DFT results

## amorphous SiO2 with 4.1 OH/nm², reaction Ru(tmm)(CO)3 → Ru(tmm)(CO)2* + CO (Ru(tmm)(CO)3 = tricarbonyl(trimethylenemethane)ruthenium) at a full inhibitor layer of pivalic acid (bound by tBuCOOH + OH* → C5H9O2* + H2O; 2.8 per nm²), less one molecule per cell,, simulation cell cross-section 1.45 nm²
ωB97M-V//r2SCAN+rVV10 results
remark: not checked against measurements; one patch of a glass that a learned potential made; the slab has a lower form
transition-state energy relative to the separated reactants: 0.93 eV
activation barrier from the adsorbed state: 1.69 eV
inhibitor-induced shift in transition-state energy (inhibited minus uninhibited surface, each at its best site): 0.09 eV
reaction energy to the adsorbed products, relative to the separated reactants: 0.44 eV
ΔE, separated reactants → separated products: 0.75 eV

## clean (0001) facet of Co, reaction CoCp2 → C10H9Co* + H* (by C-H scission; CoCp2 = bis(cyclopentadienyl)cobalt) at a full inhibitor layer of aniline (bound by aniline → C6H6N* + ½ H2; 2.0 per nm²), less one molecule per cell,, simulation cell cross-section 1.47 nm²
r2SCAN+rVV10 results
remark: not checked against measurements; an unconfirmed saddle
transition-state energy relative to the separated reactants: -0.66 eV
activation barrier from the adsorbed state: 0.37 eV
inhibitor-induced shift in transition-state energy (inhibited minus uninhibited surface, each at its best site): 0.35 eV

## amorphous HfO2 with 6.7 OH/nm², reaction [C4H10O3P]* + Ru(tmm)(CO)3 → [C4H10O3P]Ru(tmm)(CO)2* + CO (Ru(tmm)(CO)3 = tricarbonyl(trimethylenemethane)ruthenium) at a full inhibitor layer of butylphosphonic acid (bound by BuPO3H2 + OH* → PC4H10O3* + H2O; 3.3 per nm²), less one molecule per cell,, simulation cell cross-section 1.19 nm²
HSE06-D3(BJ)//r2SCAN+rVV10 results
remark: not checked against measurements; an unconfirmed saddle; one patch of a glass that a learned potential made
transition-state energy relative to the separated reactants: 0.97 eV
activation barrier from the adsorbed state: 1.83 eV

## clean (110) facet of W, reaction SiH2I2 → SiH2I* + I* at a full inhibitor layer of (dimethylamino)trimethylsilane (bound by SiMe3(NMe2) → SiC5H14N* + ½ H2; 2.0 per nm²), simulation cell cross-section 1.48 nm²
optB88-vdW//r2SCAN+rVV10 results
remark: not checked against measurements; the inhibitors move aside, over an unknown barrier; the top may be a constrained point on the way into the layer
transition-state energy relative to the separated reactants: 0.17 eV